We ran MACE-MPA-0 (machine-learned potential) on orthorhombic AuCuNiSn (space group Pmn2₁, No. 31) and found that its mean atomic volume is 15.5 Å³ per atom.